Calculated properties

rhombohedral MoS₂(0001) covered by L12 HfIr₃(111)
functional: r²SCAN+rVV10
closest atomic contact across the interface: 2.32 Å
dipole potential step across the interface: 0.168 eV

chalcopyrite CuInTe₂(110) covered by NaCl-type NdTe(100), lattice match 2
functional: r²SCAN+rVV10
remark: this method failed a lab check: work of separation
work of separation per unit area: 0.869 J m-2

CaCu₆Ge₂ [P4/mmm, #123]
functional: DFT (r2SCAN)
shear modulus G: 45 GPa
Young's modulus: 119 GPa

Fm-3m Al(110) on Pbcn W2C(010), fit 2
functional: r²SCAN+rVV10
work of separation per unit area: 3.94 J m-2
closest atomic contact across the interface: 2.01 Å
work function difference (Al minus W₂C): -0.664 eV

rhombohedral AlF₃(112̄0) covered by hexagonal PtSn(101̄0)
functional: r²SCAN+rVV10
remark: this method failed a lab check: work of separation
work of separation per unit area: 0.177 J m-2

cubic TiN(100) covered by tetragonal TiSb₂(110)
functional: r²SCAN+rVV10
work of separation per unit area: 1.16 J m-2
closest atomic contact across the interface: 2.93 Å
work function difference (TiSb₂ minus TiN): 2.17 eV

Cd₂Ge₂AsP₃ [C2, #5]
functional: hybrid DFT (HSE06)
minimum direct CB1–CB2 splitting near the CBM (HSE06, up to 5 eV): 0.52 eV

interface of In₀.₃₁₂₅Ga₀.₆₈₇₅P with AlP, pseudomorphic on In₀.₃₁₂₅Ga₀.₆₈₇₅P(001)
functional: HSE06 + spin-orbit coupling
ΔE_c (AlP relative to In₀.₃₁₂₅Ga₀.₆₈₇₅P): -0.610 eV
ΔE_v (In₀.₃₁₂₅Ga₀.₆₈₇₅P relative to AlP): 0.498 eV
calculated band gap of In₀.₃₁₂₅Ga₀.₆₈₇₅P: 2.14 eV
calculated band gap of AlP: 2.03 eV